Simulation summary

| Compound | Symmetry | Case | Method | Remark | Electron band mass [m0] |
|---|---|---|---|---|---|
| CaLa₂ZrO₆ | P2₁/c, monoclinic | - | SG4 | - | 1.93 |
| Sb2TeSe2 | C2/m | - | BEEF-vdW | doubtful: the gap is so narrow that the bands may be inverted | 0.12 |
| K₄LiAg₃Ti₂S₈ | P1, triclinic | - | PBEsol | doubtful: the gap is so narrow that the bands may be inverted | 4.00 |
| Sr5N2Se2 | C2/m | - | SG4 | - | 0.22 |
| Na4CuAgCl6 | Cmmm | - | PBEsol | - | 0.37 |
| CdHg₃SSe₃ | Amm2, orthorhombic | - | HSE06 | doubtful: the gap is so narrow that the bands may be inverted | 0.03 |
| MgBeCd₄Zn₂Te₈ | Cm, monoclinic | - | PBEsol | - | 0.10 |
| LuOH | R-3m | - | r2SCAN | - | 0.72 |
| Al₆S₂OSe₆ | Imm2, orthorhombic | - | PBEsol | - | 0.26 |
| CsRb₃Ag₂PAs | Pm, monoclinic | - | r2SCAN | - | 0.39 |
| NpO2F2 | R-3m | sheet, 1 layer | rVV10 | doubtful: the gap is so narrow that the bands may be inverted | 6.30 |
| CaTlI3 | P21/m | sheet, 4 layers | rVV10 | - | 0.68 |
| Hf2ZrTiGe4O16 | Pmm2 | - | r2SCAN | - | 1.03 |
| Sb2S3 | P21/m | sheet, 2 layers | r²SCAN+rVV10 | - | 0.28 |
| BaZnS₂ | P4₂/m, tetragonal | - | PBEsol | - | 0.37 |
| Bi₄Sb₂Se₄Te₅ | Cm, monoclinic | - | r²SCAN+D3(BJ) | - | 0.17 |
| Ba₆SiGeO₂ | I4̄2m, tetragonal | - | r2SCAN | doubtful: the gap is so narrow that the bands may be inverted | 0.14 |
| Ga2Al2BP5 | Cm | - | r2SCAN | - | 0.41 |
| CsPbSe3 | P-1 | - | MGGAC | doubtful | 0.54 |
| RbKNaSb | P3̄m1, trigonal | - | MS1 | - | 0.17 |
| zirconium tungstate | P3̄m1, trigonal | - | LDA | - | 0.78 |
| antifluorite potassium polonide | - | - | WC | - | 0.24 |
| Na5PO4Te | P4/nmm | - | r2SCAN | - | 0.38 |
| Li₂PdI₆ | P3̄1m, trigonal | - | r²SCAN+D3(BJ) | doubtful | 1.67 |
| strontium thiogallate | I422, tetragonal | - | HSE06 | - | 0.42 |
| SrIn₂I₄ | C2/m, monoclinic | - | r²SCAN+D4 | - | 0.47 |
| MgBeC | F4̄3m, cubic | - | r2SCAN | - | 0.29 |
| Mg₂VI₆ | C2/m, monoclinic | atomically thin sheet, 1 monolayer | HSE06+D3(BJ) | doubtful | 1.32 |
| InGa5Se2S4 | Cm | sheet, 1 layer | HSE12 | - | 0.21 |
| Cs2AsPS6 | Imm2 | - | r2SCAN | - | 1.03 |
| CsRbAuCl | R3m, rhombohedral | - | r²SCAN+D3(BJ) | - | 0.45 |
| ordered WSe₀.₂₅S₁.₇₅ | Cm, monoclinic | - | GFN1-xTB (tight binding) | - | 0.61 |